First-principles data

r²SCAN gives hcp Ru (21-31) twin boundary, Cl segregant (solute at the Ru site with the most free volume, 1 atom per 0.93 nm²) (remark: this method missed its lab check) an E_seg vs. substitutional solute in bulk Ru (E_seg < 0: segregation favored) of -2.43 eV.

harmonic transition-state theory on RPBE//rev-vdW-DF2 gives the reaction Al(N(CH3)2)(acac)* → Al(acac)* + N(CH3)2* on Al/Cu-terminated η2-CuAl(001) (axes b < c < a) (acac: acetylacetonate) (remark: the saddle has no imaginary mode on a rigid slab) a log10 of the forward rate coefficient in s⁻¹ at 200 °C of 2.8, a log10 of the forward rate coefficient in s⁻¹ at 300 °C of 4.7, a log10 of the forward rate coefficient in s⁻¹ at 400 °C of 6.1 and a lg(k_rev/s⁻¹) at 300 °C, site-normalised, unit coverages of 7.7.

TASK predicts that N_O defect near the interface between amorphous SiO2 and the amorphous InGaZnO4 beneath it (3.0 Å into the a-InGaZnO4 from interface 1) (remark: one site in one model; a metastable level in HSE06; the glass itself may hold the carrier; includes a wider rearrangement of the stack; an unsure charge correction; the same calculation in HSE06 missed its lab check) has a +5/+4 CTL referenced to the VBM of amorphous InGaZnO4 of 2.46 eV.

r2SCAN on HSE06 geometries gives La on Zr's site next to Si on Zr's site in monoclinic ZrO2 (P21/c) (charge 0, spin 1/2, about C1 symmetry, nucleus: O with 3 Zr at 2.03 to 2.14 Å, 2.66 Å from the atom with the most spin) (remark: a lower, rearranged state exists; in a test radical the isotropic part was over 25% off the all-electron value) a ¹⁷O isotropic hyperfine coupling constant of -10.8 MHz and a uniaxial hyperfine constant b of the oxygen-17 nucleus (A∥ = a + 2b) of -8.06 MHz.

RPBE//rev-vdW-DF2 gives the reaction (CH3)2NNH2* → N(CH3)2* + NH2* on Rh(111) precovered with 2.5 Me-amd per nm² (1.57 nm² cell, Me-amd: N,N'-dimethylacetamidinate) (remark: the clean surface's cell may differ in width) a ΔEa,app (covered − clean), with gas-phase reference states of 1.54 eV.

PBEsol gives randomly placed I atoms on Mo sites in molybdenum (Im-3m, cubic) (defect-to-lattice-site ratio 6.0:100) a typical nearest-neighbor distance d(I–I) of 3.38 Å, a typical shortest I–Mo distance for each I atom of 2.69 Å and a typical nearest-neighbor distance d(Mo–Mo) of 2.66 Å.

ωB97M-V/C-PCM//B3LYP-D4 with no outer waters gives the aqueous equilibrium [Cu(NO3)2(H2O)2]⁻ + NO3⁻ ⇌ [Cu(NO3)3]²⁻ + 2 H2O (ligand, in any protonation state: nitrate) (remark: the same calculation in ωB97M-V/SMD missed its lab check) a log10 of the complex formation constant at 25 °C of 0.3.

HSE06 on r2SCAN geometries gives a Ga atom (bonded to 4 O; 3.86 Å from the defect) at interstitial H (charge -1; as a hydroxyl; nearest metals Zn at 2.4 Å, Zn at 2.5 Å, Ga at 2.6 Å, Ga at 2.8 Å and Zn at 3.0 Å) in amorphous gallium zinc oxide with an atomic Ga:Zn ratio of 1:1 (remark: such values missed their lab check; a learned potential made the glass; metals trap two of the electrons; includes a lasting rearrangement of the glass) a C_Q (e²qQ/h) of ⁷¹Ga of -20.5 MHz.

HSE06 predicts that Li on Ga's site next to N on O's site in β-Ga2O3 (C2/m) (charge 0, spin 1/2, on the O site with 3 Ga at a mean 1.91 Å and the Ga site with 6 O at a mean 2.00 Å, about C1 symmetry, nucleus: O with 3 Ga at 1.83 to 1.94 Å, 2.83 Å from the atom with the most spin) has a principal component of A(¹⁷O) with the smallest absolute value of -3.41 MHz, an intermediate-magnitude principal value of the ¹⁷O hyperfine tensor of -3.47 MHz, a largest-magnitude principal value of the ¹⁷O hyperfine tensor of -13.2 MHz and a core correction A1c to the ¹⁷O Fermi-contact hyperfine coupling of 2.35 MHz.

HISS predicts that substitutional tellurium on the oxygen site in α-alumina (R-3c, rhombohedral) (total spin moment of 0 μB in the +6 charge state and 1 μB in the +5 charge state) (remark: it has rearranged away from the named sites; the same atoms are lower as another defect; an unsure charge correction; such barriers missed their lab check, and real ones can be far lower) has an Eb,p (classical, CC diagram, q = +5 before capture) of 0.02 eV and an Eb (Marcus), hole capture, q = +5 of 0.00 eV.

HSE06 on r2SCAN geometries predicts that a Zn atom (bonded to 4 O at 1.89 to 1.99 Å) in amorphous In-Ga-Zn-O (In:Ga:Zn = 2:1:2) (non-defective cell, melt-quench realization 7) (remark: such values missed their lab check; a learned potential made the glass) has a ⁶⁷Zn NMR quadrupolar coupling parameter C_Q of -16.4 MHz.

r2SCAN+rVV10 gives the etch step (*O)3SiCl + HCl(g) + H2O(g) → (*O)2SiCl2 + *OH + H2O(g) (HCl breaking the Si-O back bond, with H2O as the proton's relay) on α-cristobalite SiO2(101) with 4.9 single silanols per nm² (1.63 nm² cell) a bond length d_Si–Cl in the product for the bond formed in the reaction of 2.05 Å and a bond length d_O–H in the product for the bond formed in the reaction of 0.96 Å.

r2SCAN ΔSCF gives a metal with a share of the trapped electrons at an O vacancy (charge 0) in amorphous In-Ga oxide (In:Ga = 2:1) (remark: not checked against measurements; a learned potential made the glass; some sites may ionize in a larger cell; some sites aren't minima in HSE06; some sites include a lasting rearrangement of the glass) a site-averaged Ga 2p CLS (16 Ga sites, site BE minus mean Ga BE in the defect-free film) of -0.41 eV, a ΔEB(Ga 2p) relative to the Ga average in the defect-free film (minimum of 16 Ga sites) of -0.87 eV, a XPS binding-energy shift of Ga 2p from the gallium average in the defect-free film (highest value among 16 sites where the probed atom is Ga) of 0.08 eV, a site-to-site variation (1σ) in the Ga 2p core-level shift across the 16 sites where the atom in question is Ga of 0.26 eV, a mean Ga 2p core-level binding-energy shift over the 12 sites bonded to 3 O (relative to the Ga mean in the defect-free film) of -0.41 eV and a mean Ga 2p core-level binding-energy shift over the 4 sites bonded to 4 O (relative to the Ga mean in the defect-free film) of -0.39 eV.

r2SCAN+rVV10 predicts that the band of the antisymmetric deformation of SiH3 bonded to O (mixed with the umbrella of SiH3 bonded to O; Si-O stretch of O bonded to Ga and Si; the higher in wavenumber of 2 such; one mode per cell) at the reacting site before the step O-SiH3* + H2O → O-SiH2(OH)* + H2 (earlier: SiH3(NiPr2) binds at O-H and loses NiPr2 as HNiPr2) on amorphous InGaZnO4 surface model (OH coverage = 6.9 nm⁻²) (cell area 1.2 nm²) (remark: such values missed their lab check in r2SCAN+rVV10; one small patch, and a learned potential made the glass) has a ν̃_harm of 988 cm⁻¹.

RPBE predicts that nickel germanide (Pnma, orthorhombic) (MnP-type, b < a < c, (010)[001] shear, all other stress components relaxed) has a shear stress (true) at 11.4% applied shear strain of 4.55 GPa, a shear stress (true) at 11.8% applied shear strain of 4.49 GPa, a shear stress (true) at 12.2% applied shear strain of 4.33 GPa and a shear stress (true) at 14% applied shear strain of 3.44 GPa.

HSE06 on r2SCAN geometries gives an O atom (bonded to 2 In and 2 Ga; 2.36 Å from the defect) at interstitial H (charge -1; as a hydroxyl; nearest metals Zn at 2.3 Å, Zn at 2.4 Å, Ga at 2.7 Å, Zn at 2.9 Å and Ga at 3.0 Å) in amorphous In-Ga-Zn oxide (In:Ga:Zn = 2:1:3) (remark: such values missed their lab check; a learned potential made the glass; it may ionize in a larger cell; metals trap two of the electrons, and in HSE06 such forms are almost never as stable as charge +1) a C_Q(¹⁷O) of -3.79 MHz.

optB86b-vdW gives a 5-layer WSe2 stack with AbA CaC AbA BaB AcA stacking (stacking notation starts at the bottom, capitals mark anions) (remark: not checked against measurements; sensitive to the choice of valence shells) a layer-layer binding energy per vdW interface of 24.97 meV/Å².

r2SCAN on HSE06 geometries gives the complex formed by substitutional silicon on the aluminum site and a nitrogen vacancy in wurtzite aluminum nitride (charge +1, spin 1/2, about Cs symmetry, nucleus: N with 1 Si at 1.79 Å and 3 Al at 1.92 to 1.95 Å, 1.79 Å from the atom with the most spin, mean of 2 alike) (remark: in a test radical the isotropic part was over 25% off the all-electron value) a ¹⁴N Fermi contact hyperfine constant of 15.5 MHz and a ¹⁴N dipolar HFCC A_dip (A∥ = A_iso + 2A_dip) of 2.11 MHz.

LAK with a full core hole on r2SCAN geometries predicts that an O atom (neighbours Ga at 1.80 Å (which has 4 O), Ga at 1.92 Å (4 O), In at 2.22 Å (6 O); 3.12 Å from the defect) at an O vacancy (charge 0; the missing O was bonded to 3 Ga; nearest metals Ga at 1.5 Å, Ga at 1.6 Å, Ga at 2.6 Å, In at 3.1 Å and Ga at 3.4 Å) in amorphous indium gallium oxide with an atomic In:Ga ratio of 1:2 (spectral broadening 1 eV, measured ZnO peak used as the energy calibration standard) (remark: such values missed their lab check; a learned potential made the glass) has an oxygen K-edge XAS onset (0.25 Mb cross-section threshold) of 532.35 eV, an E_centroid (O K-edge XAS, 528–548 eV) of 538.67 eV, an O K-edge NEXAFS peak position (1st of 3) of 534.0 eV, an absorption peak position E_peak at the O K edge (peak 2 of 3) of 538.1 eV and an oxygen K-edge NEXAFS peak position (3rd peak out of 3) of 547.0 eV.

TASK gives an O vacancy with added N near the interface of amorphous Al2O3 on β-Ga2O3(-201) (1.1 Å into the amorphous Al2O3 from interface 1) (remark: one site in one model; the glass itself may hold the carrier; the same calculation in HSE06 missed its lab check) a (+2/0) CTL referenced to the VBM of β-Ga2O3 of 0.77 eV.

r²SCAN gives interstitial Br in W (Pm-3n) (most stable site, Br next to 5 W) a d_min(Br-W) of 2.30 Å and a distance between the Br atom and the closest W site of the perfect lattice of 1.79 Å.

LAK on r2SCAN geometries gives an O atom (bonded to 2 In and 2 Zn; 3.76 Å from the defect) at interstitial H (charge +1; as a hydroxyl; nearest metals Zn at 2.4 Å, Zn at 2.4 Å, Zn at 2.5 Å, Zn at 2.6 Å and In at 2.6 Å) in amorphous indium zinc oxide with an atomic In:Zn ratio of 1:2 (remark: such values missed their lab check; a learned potential made the glass) a C_Q(¹⁷O) of 2.47 MHz.

r2SCAN+rVV10 predicts that an unsupported 6-cation-layer HfO2 (001) slab cleaved from the tetragonal P42/nmc phase (indices based on a 3.6 × 3.6 × 5.2 Å unit cell, Cl substituted for 1 O per 25 Å² on each face, 2 Cl per O removed) (remark: not checked against measurements; it may have no barrier to the lower form; only metastable) has an avg. bond length of surface Cl (CN = 2) of 2.61 Å, a ⟨q_Bader⟩ of surface Cl_2c of -0.64 e, an avg. bond length of surface O (CN = 2) of 1.88 Å, a ⟨q_Bader⟩ of surface O_2c of -1.13 e, an avg. bond length of surface O (CN = 4) of 2.19 Å and a ⟨q_Bader⟩ of surface O_4c of -1.35 e.

optB88-vdW//rev-vdW-DF2 gives the reaction COH* → CO* + H* on Al-terminated Ni2Al3(10-11) (remark: not checked against measurements) a reaction energy for separately adsorbed reactants and products of -0.71 eV.